DFT results

HSE06 run on Eu₂Sn₂O₇ pyrochlore, N incorporated on the O sublattice (next to 4 Eu), 1 in 28 finished: total magnetic moment per cell = 47 μB, maximum local spin moment = 5.969 μB
r2SCAN run on tetragonal PbTiO₃, Cu incorporated on the Ti sublattice, 1 in 8 (remark: doubtful: the moment doesn't fit the electron count, so bands are partly filled on this k-mesh) finished: total magnetic moment per cell = 2.852 μB, maximum local spin moment = 0.985 μB